crystal & space group & system & functional & remark & EA [eV] & measured \\
\hline
ordered Sn$_{0.5}$Ge$_{0.5}$Se$_{0.5}$Te$_{0.5}$(11$\bar{2}$0) surface & R3m, No. 160 & 19.1 Å thick film & vdW-DF-C09 & - & 4.13 & - \\
ordered WSe$_{0.5}$Te$_{1.5}$ & Pm, No. 6 & two-dimensional structure, 1 monolayer & PBE+D3(BJ) & doubtful & 4.38 & - \\
LiZnN & F-43m & (110) surface, 8.7 Å film & PBE & - & 3.34 & - \\
SnSi$_{5}$ (tin silicide) & P3m1, No. 156 & (11$\bar{2}$0) surface, H-terminated 7.9 Å slab & LDA & - & 3.71 & - \\
altaite (lead telluride) & - & (001) surface, 12.9 Å thick film & LDA & - & 3.84 & PbTe (Fm-3m): electron affinity = 4.6 eV \\
Ge2SSe & P21/m & sheet, 1 layer & HSE06@PBE & - & 3.10 & - \\
3R-tungsten disulfide & - & two-dimensional structure, number of layers: 4 & HSE03 & doubtful & 3.82 & - \\
Ga$_{3}$B$_{2}$As$_{4}$Sb(11$\bar{2}$0) surface & R3m, No. 160 & 3.9 Å thick film & PBE & - & 3.96 & - \\
PbSe (lead selenide) & Cmcm, No. 63 & two-dimensional structure, number of layers: 2 & LDA & - & 3.76 & PbSe (Fm-3m): electron affinity = 4.2 eV \\
monoclinic sodium hydroxide(010) surface & P2$_{1}$/m, No. 11 & 15.2 Å thick film & PBEsol & - & 1.38 & - \\
half-Heusler NbRuSb(110) surface & - & 8.7 Å thick film & PBE & - & 4.09 & - \\
GeSe (germanium selenide) & - & two-dimensional structure & PBE & - & 3.39 & - \\
ordered InTe$_{0.5}$Se$_{0.5}$ & P6$_{3}$mc, No. 186 & two-dimensional structure, 1 monolayer & r2SCAN+D3(BJ) & doubtful & 4.03 & - \\
Bi2Te2Se & R-3m & sheet, 2 layers & PBE+D3(BJ) & - & 4.57 & - \\
LaCuOSe & P4/nmm & (100) surface, 8.0 Å film & r2SCAN+D4 & - & 1.88 & - \\
In2GaSe3 & - & sheet & PBE & - & 4.18 & - \\